SnSi2Ge3 (space group C2/m), (110) surface, 7.9 Å film, hydrogen-capped / HSEsol / theoretical band gap 1.53 eV
silver aluminum selenide(101) (space group P42/m, tetragonal), film thickness 17.2 Å / DFT (PBEsol) / theoretical band gap 2.27 eV; vs experiment: bulk AgAlSe2 (chalcopyrite, I-42d): band gap 2.55 eV
RhTeS2 (space group R-3m), (11-20) surface, 5.3 Å film / DFT (PBEsol) / theoretical band gap 0.00 eV
Ca3SnSe4 (space group P4/mmm), (110) surface, 11.8 Å film / hybrid DFT (HSE06) / theoretical band gap 1.98 eV
Rb2CdPb (space group Cmcm) / HSE12s / theoretical band gap 0.31 eV
Ga4Se3S (space group Pmc21, orthorhombic), 2D slab, 1 ML / HSE06+D3 / theoretical band gap 2.96 eV
TaNi3, (0001) surface slab, about 13 Å thick, with copper in place of the outermost nickel / vdW-DF-cx / theoretical band gap 0.00 eV
KZnP (space group P63/mmc), (11-20) surface, 8.1 Å film / hybrid DFT (HSE06) / theoretical band gap 2.07 eV
MoPt2Si2Ge, (010) surface slab, ≈9-Å-thick layer with the outermost Si substituted by Sn, indices in the ordered crystal's lattice basis / HSE12s / theoretical band gap 0.00 eV
Pb4SeTeS2 (space group Cmmm, orthorhombic) / hybrid DFT (HSE06) / theoretical band gap 0.60 eV
Ba2NiB2O6 (space group C2/m), (010) surface, 7.9 Å film / AM05 (remark: doubtful: the gap is so narrow that the bands may be crossed or inverted) / theoretical band gap 0.12 eV
NiCu2 (space group P-3m1), (10-11) surface, 10.2 Å film / DFT (PBEsol) / theoretical band gap 0.00 eV
Sc3SiTe2 (space group C2/m, monoclinic) / DFT (PBEsol) / theoretical band gap 0.00 eV
YWN3(100) (space group Ama2, orthorhombic), film thickness 7.5 Å / r2SCAN+SOC / theoretical band gap 2.35 eV
BaAuO2 (space group P63/mmc), (11-20) surface, 6.3 Å film / hybrid DFT (HSE06) (remark: doubtful: a missing or small moment may come from starting with too little spin, or none) / theoretical band gap 0.00 eV
Mn3Co7 (space group P4/mmm), (101) surface, 9.6 Å film / hybrid DFT (HSE06) (remark: not the ground state) / theoretical band gap 0.00 eV
Pd5SnTe2 (space group I4/mmm), sheet, 1 layer / r2SCAN+D3(BJ) / theoretical band gap 0.00 eV
TiNb3Co8Al4 (space group Pm-3m) / AM05 / theoretical band gap 0.00 eV
Ba4PtP, (001) surface slab, ≈10-Å-thick layer with the outermost Pt substituted by Rh, indices in the ordered crystal's lattice basis / DFT (r2SCAN) / theoretical band gap 0.00 eV
Au8Ag, (110) surface slab, ~12 Å thick ({100} of the parent cubic lattice) / hybrid DFT (HSE06) / theoretical band gap 0.00 eV
L12 Ag3In(111), film thickness 9.6 Å / DFT (PBEsol) / theoretical band gap 0.00 eV
Mg3Y3Zn2Al(10-10) (space group P-62m, hexagonal), film thickness 19.7 Å / HISS / theoretical band gap 0.00 eV
Ru2AgCu3 (space group Pm, monoclinic) / HSEsol / theoretical band gap 0.00 eV
CaGa2SiN4(100) (space group I-42m, tetragonal), film thickness 9.8 Å / hybrid DFT (HSE06) / theoretical band gap 1.53 eV